Simulation summary

Ag2CdSiS4 (Pmn21), +1.2% biaxial strain in the (010) plane
functional: MACE-MPA-0+D3(BJ) (machine-learned potential)
elastic strain energy: 1.144 meV atom⁻¹
half-trace of the in-plane stress tensor (compression negative): 0.718 GPa

hexagonal Zr2PtPdSi2 (P-6m2, no. 187)
functional: HSE06
near-Fermi-level density of states (DOS, window half-width ≈ 0.2 eV): 0.581 states/eV per atom